Computed values

Task: estimate the PBE result for neutral antisite aluminum on the arsenic sublattice in AlAs (54-site supercell, μ_Al at the Al-rich limit) (remark: doubtful: it includes the strain energy of another functional's geometry).
Answer: E_f 2.65 eV

Task: estimate the MACE-MPA-0+D3(BJ) (machine-learned potential) result for neutral interstitial sulfur in ordered Hg0.5Zn0.5S (P3m1, No. 156) (36-atom supercell, elemental reference states).
Answer: E_f 1.01 eV

Task: estimate the MACE-MPA-0+D3(BJ) (machine-learned potential) result for neutral interstitial lithium in ordered AlAs0.5P0.5 (P-4m2, No. 115) (64-atom supercell, elemental reference states).
Answer: E_f -0.43 eV

Task: estimate the PBEsol result for a neutral missing carbon atom (site 1 of 4) in C4GeSi4Sn (P3m1, No. 156) (30-atom supercell, elemental reference states) (remark: doubtful: a reported test of magnetic order or of stability may not show what is said of it).
Answer: E_f -1.87 eV

Task: estimate the PBEsol result for a neutral missing sulfur atom (site 3 of 5) in Be3Cd3S5Se (P3m1, No. 156) (36-atom supercell, elemental reference states).
Answer: E_f 4.63 eV

Task: estimate the r²SCAN result for a neutral Pt-on-Hf antisite in Hf2PtNiGe2 (P-4m2) (24-atom cell, from the pure elements).
Answer: E_f 4.32 eV

Task: estimate the PET-OMat-S (machine-learned potential) result for a neutral missing sulfur atom (3-fold site) in Au6Cs4S5 (P31m, No. 157) (30-atom supercell, elemental reference states).
Answer: E_f 1.65 eV

Task: estimate the SCAN result for neutral interstitial hydrogen in low cristobalite (O2Si) (24-site supercell, μ_Si at the Si-rich limit) (remark: doubtful: it includes the strain energy of another functional's geometry).
Answer: E_f 2.31 eV